With DFT (r2SCAN), we obtain for a Zn atom (neighbours O at 1.97, 2.02, 2.13 and 2.24 Å; H at 1.64 Å; nearest metal Zn at 2.57 Å; 1.64 Å from the defect) at interstitial H (charge -1; as H on metal; nearest metals Zn at 1.6 Å, Zn at 1.7 Å, Zn at 2.3 Å, Zn at 2.5 Å and Ga at 2.9 Å) in a-GaZnO (Ga:Zn = 1:2) (remark: not checked against measurements; a learned potential made the glass; usually not the lowest form at this charge; without the cell's charged background, about 0.2 eV higher per unit of positive charge; with the core hole its sign may differ) a Zn 1s XPS binding energy shift (initial-state approximation) referenced to the mean of all Zn sites in the defect-free film of 0.26 eV and a Zn 1s BE shift (initial state only, same atom, defective minus pristine) of 0.29 eV.

Calculations on the reaction Mo((CH3)3CNH)((CH3)3CN)N* → Mo((CH3)3CN)N* + (CH3)3CNH* on Mo/N-terminated β-Mo2N(001) with rev-vdW-DF2 (remark: this method missed its lab check) yield an energy barrier for the surface reaction from the adsorbed initial state of 1.02 eV.

With RPBE on r2SCAN geometries, we obtain for Na substituting for Ta in amorphous Ta₅₀Si₂₀N₃₀ (arithmetic mean over sites) (remark: not checked against measurements; a learned potential made the glass; only 2 sites gave a value; sites were chosen for an easy hop of the host's atom) an E_bind to an adjacent Ta vacancy (> 0 for attraction) of 0.38 eV.

With hybrid DFT (HSE06), we obtain for a vanadium interstitial in zinc-blende SiGe (No. 216) (an ordered alloy, charge +2, spin 3/2, about Td symmetry, nucleus: Ge with 4 Si at 2.39 to 2.40 Å, 4.91 Å from the atom with the most spin, mean of 4 alike) a spin-up minus spin-down electron count in the atom's Voronoi cell of 0.017 electrons, a PAW-sphere s spin population of the atom of 0.003 electrons, a Np↑ − Np↓ in the atom's PAW sphere of 0.008 electrons and a d-projected spin magnetization within the atom's PAW sphere of 0.001 electrons.

Calculations on gallium on the phosphorus site in cubic InP (No. 216) (charge +3, spin 1/2, about Cs symmetry, nucleus: In with 4 P at 2.54 to 2.59 Å, 5.72 Å from the atom with the most spin, mean of 2 alike) with hybrid DFT (HSE06) (remark: this charge is never the stable one; the isotropic part lacks core polarization) yield a ¹¹⁵In isotropic hyperfine constant of 50.2 MHz and a ¹¹⁵In dipolar hyperfine coupling T (A∥ = A_iso + 2T) of 10.1 MHz.

With DFT (r2SCAN), we obtain for an O vacancy near the interface of amorphous Y2O3 on amorphous SiO2 (0.2 Å into the amorphous SiO2 from interface 1, at a site bonded to 2 Si + 1 Y) (remark: one site in one model; shallow levels aren't counted) an equilibrium charge state for EF = E_VBM of a-Y₂O₃ of 2 e and a most stable charge state when EF lies at the CBM of a-Y₂O₃ of 0.00 e.

With LAK + Landauer transport, we obtain for Mo at the Σ3 (111)[1-10] symmetric tilt grain boundary (coherent twin) in fcc Ir (substituting for Ir, 1.3 solute atoms per nm²) (remark: the same calculation in r2SCAN missed its lab check on pure metals' clean boundaries; may not be converged) a segregation-induced change in GB specific resistance of 0.0699 fΩ m², a Sharvin-corrected specific resistance of 0.170 fΩ m², a mean electron reflection probability of 24.0 % and an area-normalized Landauer conductance of 1.415 ×10¹⁵ S/m².

With optB88-vdW//rev-vdW-DF2, we obtain for SiFI(ads) → SiI(ads) + F(ads) on C54-TiSi₂(131) (Si/Ti termination, a < b < c) (remark: not checked against measurements) a reaction energy E_rxn, non-interacting separate adsorbates of -0.64 eV.

Calculations on an extra lead atom in CH₂-bridged organosilicate glass (SiCOH) with a CH₂ bridge fraction of 0.25 (defect charge 0, ensemble average over cells) with DFT (r2SCAN) (remark: the glass is a bond-switching model) yield a Q_Bader(Pb) at the initial minimum of the migration path of 0.90 e, a total magnetic moment in the initial state of migration of 0.0 μ_B, a shortest interatomic distance to Pb in the initial state of migration of 1.86 angstrom and a strain energy of the glass in the initial state of migration of 4.66 eV.

With hybrid DFT (HSE06), we obtain for bismuth on the yttrium site in cubic Y₂O₃ (Y site with O coordination number 6 and average bond distance 2.28 Å, supercell moment 0 μB for charge +2, 1 μB for charge +1) (remark: one charge is never the lowest (negative U); such barriers missed their lab check, and real ones can be far lower) a non-radiative electron-capture barrier by Marcus theory, starting from charge state +2 of 1.06 eV.

With PBE0-D3(BJ)/SMD//B3LYP-D4 with no outer waters, we obtain for the aqueous conversion of [Au(C2H3O2)(OH)(H2O)2]⁺ (square planar, singlet, ligand bound by 1 carboxyl O) to [Au(C2H4O2)(OH)2(H2O)]⁺ (square planar, singlet, ligand bound by 1 carboxyl O, protonated at carboxyl O) (balanced by liquid water; ligand, in any protonation state: acetate) (remark: not checked against measurements) a standard free energy change ΔG° at 25 °C of -2.5 kJ/mol.

With DD-r2SCAN, we obtain for Hf on Al's site next to Si on Al's site in α-Al2O3 (R-3c) (in its lowest form at each charge) (remark: not checked against measurements) an algebraically smallest eigenvalue of Pij, the elastic dipole tensor, in the 0 charge state (positive if the crystal expands) of 23.8 eV, a P2 (q = 0), elastic dipole tensor eigenvalue with P1 ≤ P2 ≤ P3 (positive for expansion) of 30.9 eV and a P1 in the 0 charge state (elastic dipole principal values ordered P1 ≥ P2 ≥ P3, positive for dilatation of the crystal) of 30.9 eV.

With DD-r2SCAN + one-dimensional multiphonon theory with HSE06 coupling, we obtain for gold on the titanium site in antiferrodistortive TiSrO₃ (spin state with total moment 1 μB for defect charge 0 and 0 μB for defect charge -1) (remark: one charge is never the lowest (negative U); depends on the cell's size; may include a distortion of the host itself; other routes probably dominate; depends on where the coupling is taken; such values missed their lab check badly, and real capture can be far faster) a direct multiphonon hole capture cross-section at room temperature, charge state -1 of 3.3e-16 cm².

Calculations on an In atom (bonded to 5 O; 2.76 Å from the defect) at an O vacancy (charge +2; the missing O was bonded to 4 In; nearest metals In at 2.2 Å, In at 2.4 Å, In at 2.7 Å, In at 2.8 Å and In at 3.5 Å) in a-InGaZnO (In:Ga:Zn = 10:1:1) with DFT (r2SCAN) (remark: not checked against measurements; a learned potential made the glass; without the cell's charged background, about 0.2 eV higher per unit of positive charge; with the core hole its sign may differ) yield an In 1s XPS binding energy shift (initial-state approximation) referenced to the mean of all In sites in the defect-free film of 0.65 eV and an In 1s BE shift (initial state only, same atom, defective minus pristine) of 0.42 eV.

With DFT (r2SCAN), we obtain for an O atom (neighbours Ga at 1.85 Å (which has 4 O), Ga at 1.89 Å (4 O), In at 2.13 Å (5 O); 2.38 Å from the defect) at an O vacancy (charge +2; the missing O was bonded to 1 In and 2 Ga; nearest metals Ga at 1.9 Å, In at 2.2 Å, Ga at 2.3 Å, Ga at 3.2 Å and Ga at 3.3 Å) in a-InGaO (In:Ga = 1:5) (remark: not checked against measurements; a learned potential made the glass; without the cell's charged background, about 0.2 eV higher per unit of positive charge; with the core hole its sign may differ) an O 1s XPS binding energy shift (initial-state approximation) referenced to the mean of all O sites in the defect-free film of 0.60 eV and an O 1s BE shift (initial state only, same atom, defective minus pristine) of 0.82 eV.

With PBEsol ΔSCF on r2SCAN+rVV10 geometries, we obtain for a Hf atom (in C6H18HfN3; bonded to 3 N, and to Ta of the surface) of the adsorbed product of the step Hf(NMe2)4 → Hf(NMe2)3* + NMe2* on adsorbate-free Ta(110) (at a coverage of 0.81/nm²) (remark: its lab check passed, but had no case like this; its calibration, in a metal, may not carry over; the product may have lower forms; less sure for a transition metal in a compound) a Hf 4f7/2 BE (vs. EF, one-point calibration to experiment) of 14.72 eV.